Simulation summary

When the (010) facet of calcium zirconate [#63] (10.3-Å-thick slab) is calculated with SevenNet-l3i5 (machine-learned potential), the specific surface energy is 1.35 J m-2.

When LaInZnTe3 [#11] is calculated with DFT-PBEsol, the electron band mass is 0.21 m0.

When substitutional Fe on the Cu site in orthorhombic lanthanum cuprate (1-in-4 replacement) is calculated with DFT-r2SCAN, the ΔE_sub is -1.47 eV.

We ran r²SCAN+SOC on LaY2ScP4 [#10] and found that its D(E) averaged from about 0.4 eV below to about 0.4 eV above EF is 0.091 states/eV per atom.

When the (110) facet of Y2HfP3 [#139] (13.6-Å-thick slab) is calculated with HSE03 (remark: doubtful: it includes the strain energy of another functional's geometry), the specific surface energy is 0.71 J m-2.

When Ta2Al [I4/mcm] is calculated with DFT-r2SCAN, the volume is 17.1 Å3/atom.

We ran DFT-HSE06 on BiSb3V4O16 [#3] (remark: doubtful: two programs disagree under PBEsol) and found that its lattice constant b is 12.20 Å.

We ran HSE12 on the (11-20) facet of LaAg2Sn [#194] (11.9-Å-thick slab) and found that its theoretical band gap Eg is 0.00 eV.

We ran DFT-r2SCAN on the (110) facet of RhPt4Al5 [#83] (19.1-Å-thick slab) and found that its specific surface energy is 1.72 J m-2.

When BaAu2Sn [#166] is calculated with DFT-PBEsol, the D(E) averaged from about 0.2 eV below to about 0.2 eV above EF is 0.450 states/eV per atom, the average band velocity magnitude at EF is 6.584 10⁵ m/s, the polycrystalline shear modulus in the Voigt-Reuss-Hill approximation is 18.71 GPa, the Young's modulus (Voigt–Reuss–Hill average) is 50.07 GPa, the elastic constant C11 is 86.70 GPa and the elastic constant C12 is 44.93 GPa.

We ran DFT-PBEsol on neutral Fe on the Ga site in Fe3Ga [#223] (32-atom host supercell) and found that its D(E) averaged from about 0.4 eV below to about 0.4 eV above EF is 0.755 states/eV per atom, its spin polarization ratio near the Fermi energy is -5.42 %, its M_tot per cell is 54.46 μB and its highest spin magnetic moment among all atomic sites is 2.266 μB.

When substitutional Zn on the In site in LiInSi2O6 [#15] (1-in-4 replacement) is calculated with DFT-r2SCAN, the unit cell dimension a is 9.766 Å, the lattice constant b is 9.029 Å, the c-axis length is 5.368 Å, the average nearest-neighbor distance at the 6-coordinate dopant site is 2.089 Å and the ΔV_atom/V_atom is -1.417 %.